DFT results

RPBE//rev-vdW-DF2 run on CH2CNHCH2* on Co/Si-terminated CoSi(100) (remark: the same calculation in rev-vdW-DF2 missed its lab check) finished: reaction energy to form it from the gases CH4, NH3 and H2 = 4.43 eV
r2SCAN+rVV10//rev-vdW-DF2 run on WOCl2* → WCl2* + O* on the Si-terminated tetragonal WSi2(112) surface (remark: this method puts whole depositions too far uphill; the surface itself rearranges) finished: reaction energy relative to isolated adsorbed species, without coadsorbate interactions = -0.64 eV
r2SCAN ΔSCF on r2SCAN+rVV10 geometries run on clean (110) surface of molybdenum, surface Mo atom (bonded to 10 Mo, and to C and O of the adsorbate; level with the adsorbate-free surface's top heavy atom; one of 3 alike) beside the adsorbed product of the step CoCp(CO)2 → Co(C5H5)(CO)* + CO*, surface coverage 0.89 nm⁻² (remark: its lab check passed, but had no case like this; the product may have lower forms) finished: EB(Mo 3d5/2) (EF = 0, calibrated to one experimental line) = 227.85 eV, Mo 3d5/2 BE shift from the substrate signal = -0.04 eV, Mo 3d5/2 core-level shift excluding final-state screening, relative to the same line of the substrate = 0.08 eV, final-state relaxation term in BE(Mo 3d5/2) − BE(substrate Mo 3d5/2) = -0.12 eV
binary-encounter-Bethe (BEB) theory on Hartree-Fock orbitals with an ωB97M-V threshold run on gaseous SiF3, name: silicon trifluoride (remark: not checked against measurements; may be wrong, to judge by measurements) finished: electron-impact ionization rate constant (Maxwellian EEDF, Te = 2 eV) = 4.3e-17 m³/s, electron-impact ionization rate constant (Maxwellian EEDF, Te = 3 eV) = 3.7e-16 m³/s, electron-impact ionization rate constant (Maxwellian EEDF, Te = 5 eV) = 3e-15 m³/s, electron-impact ionization rate constant (Maxwellian EEDF, Te = 10 eV) = 2.1e-14 m³/s
ωB97X-D3(BJ) run on gaseous TaF4Cl⁺, doublet, cation of: chlorotetrafluorotantalum finished: shortest centre–ligand Ta–F bond distance = 1.808 Å, max. central atom-ligand distance d(Ta-F) = 1.824 Å, tantalum–chlorine distance = 2.733 Å, smallest Cl–Ta–F valence angle = 75 degrees, widest Cl–Ta–F angle = 176 degrees, smallest ∠(F–Ta–F) = 100 degrees
r2SCAN run on orthorhombic TiSi2 (titanium disilicide) in Fddd, #70, interstitial sulfur (S_i), kick-out configuration with S on the Si site, in equilibrium with 1 bar H2S and 1 bar H2, provided no compound precipitates (remark: not checked against measurements) finished: common logarithm of the equilibrium S-to-host atom ratio in solid solution at 100 °C = -35.2, common logarithm of the equilibrium S-to-host atom ratio in solid solution at 400 °C = -20.6, common logarithm of the equilibrium S-to-host atom ratio in solid solution at 800 °C = -13.7
r2SCAN run on amorphous phase of InGaZnO4 (270 K/ps quench), O atom (bonded to 2 In and 1 Ga; to 3 In and 1 Ga without the defect; 3.62 Å from the defect) at an O vacancy (charge +2; the missing O was bonded to 1 In, 1 Ga and 1 Zn; nearest metals Zn at 2.1 Å, In at 2.5 Å, Ga at 3.0 Å, Ga at 3.1 Å and Ga at 3.5 Å) (remark: such values missed their lab check; a learned potential made the glass) finished: ¹⁷O NMR quadrupolar coupling parameter C_Q = 4.14 MHz, quadrupole asymmetry parameter η = 0.32
r2SCAN run on CaF2 in Fm-3m, Hf on Ca's site (remark: the spin is unsure) finished: on-site magnetic moment of Hf in the 0 charge state, integrated over the PAW sphere = 1.32 μB, on-site magnetic moment of Hf in the -1 charge state, integrated over the PAW sphere = 0.60 μB, on-site magnetic moment of Hf in the -2 charge state, integrated over the PAW sphere = 0.91 μB
LDA run on 2 QL α-In2Se3 film (octahedral sides out, tetrahedral sides in) sheared from AcBbA BcCaB to AcBbA CaAbC stacking order, stacking listed bottom to top, anions in uppercase (remark: not checked against measurements) finished: 2D elastic stiffness constant C11 of the monolayer = 71.7 N/m, 2D elastic stiffness constant C12 of the monolayer = 30.3 N/m
PW6B95-D3(BJ)//ωB97X-D3(BJ) run on homogeneous gas reaction in which RhF6 and SiH2Cl2 swap ligands to yield RhHF5 and SiHCl2F (remark: not checked against measurements; a species has a lower, rearranged form) finished: enthalpy change of the reaction at 298 K = -203.0 kJ mol⁻¹
PBEsol ΔSCF on r2SCAN+rVV10 geometries run on a-SiO2 (4.1 OH/nm²), C atom (in a molecule with no bond to the surface; bonded to H and 2 O) of intact adsorbed HCOOH, surface coverage 0.69 nm⁻² (remark: its lab check passed, but had no case like this; one small patch, and a learned potential made the glass; the surface is metastable, as it has a lower form; less sure, as electrons probably drifted into a level that the hole pulls down) finished: C 1s BE (vs. E_vac of the adsorbate-free surface, one-point calibration to experiment) = 295.33 eV
r2SCAN-D4//ωB97X-D3(BJ) run on gas-phase electron-impact dissociative ionization e + PCl4 → PCl3⁺ + Cl + 2e (remark: not checked against measurements) finished: thermochemical threshold Eth(0 K) = 10.74 eV